* RaAg2SnS4 (space group I222), (010) surface, 10.8 Å film: r²SCAN electron affinity 3.91 eV
* CsLaTe2(11-20) surface (space group R3m, rhombohedral), 11.7 Å film: SG4 electron affinity 2.46 eV
* MgZrN2 (space group Pnma), (001) surface, 11.1 Å film: LDA electron affinity 2.31 eV
* Hg2SeTe (space group P-4m2), (100) surface, 11.2 Å film: GGA-PBEsol electron affinity 4.70 eV
* In2Ga3As3Sb2(100) surface (space group Imm2, orthorhombic), 4.2 Å film: GGA-PBEsol electron affinity 3.80 eV
* Ge5S2Se2Te(010) surface (space group Cm, monoclinic), 3.9 Å film: rev-vdW-DF2 electron affinity 3.72 eV
* AuO(110) surface (space group I4_1/a, tetragonal), 7.2 Å film: MS0 electron affinity 6.09 eV
* indium monoarsenide(001) surface (space group P4_2/mnm, tetragonal), 4.3 Å film: r²SCAN electron affinity 3.65 eV; vs measured: InAs (cubic, F-43m): electron affinity 4.9 eV
* K2SnBr4(100) surface (space group C2/m, monoclinic), 12.4 Å film: mBEEF electron affinity 3.52 eV
* Ba4TeI4(110) surface (space group C2/m, monoclinic), 9.2 Å film: GGA-PBEsol electron affinity 2.46 eV
* HfS2, Ti substituting for Hf in a sheet, 11.1% Ti: r²SCAN electron affinity 5.35 eV
* W4MoS7Se3 (space group Cm, monoclinic), atomically thin sheet, 2 layers: HSEsol+SOC (remark: doubtful) electron affinity 4.08 eV
* alpha-dirubidium telluride(001) surface (space group Pnma, orthorhombic), 10.9 Å film: r²SCAN electron affinity 1.15 eV; vs measured: Rb2Te (phase not stated): electron affinity 0.5 eV
* Ga2AsSb(100) surface (space group Pmn2_1, orthorhombic), 8.3 Å film: HSE electron affinity 3.74 eV
* TlAsTe2 (space group R3m), (11-20) surface, 10.4 Å film: optB88-vdW electron affinity 3.75 eV
* dialuminum tritelluride(010) surface (space group Cc, monoclinic), 19.0 Å film: LDA electron affinity 3.96 eV
* Tl2SeBr6(101) surface (space group I4/m, tetragonal), 17.7 Å film: GAM electron affinity 4.49 eV
* La2Ti2O7 (space group C2/m), (110) surface, 17.3 Å film: r2SCAN+rVV10 electron affinity 1.96 eV
* BaBi2O6(010) surface (space group Fddd, orthorhombic), 8.1 Å film: HSEsol electron affinity 4.70 eV
* Cd3HgZnS5 (space group R3m), (11-20) surface, 6.1 Å film: r²SCAN electron affinity 4.10 eV
* HgZn2Se3(010) surface (space group Cc, monoclinic), 18.5 Å film: HSE electron affinity 4.37 eV
* Ti2Pt3Se10 (space group C2/m, monoclinic), atomically thin sheet, 2 layers: LDA electron affinity 5.29 eV
* RbScTe2(11-20) surface (space group R-3m, rhombohedral), 4.3 Å film: TASK electron affinity 2.23 eV
* SnTeS4 (space group Pmn2_1, orthorhombic), atomically thin sheet, 1 layer: r2SCAN+D3(BJ) electron affinity 5.09 eV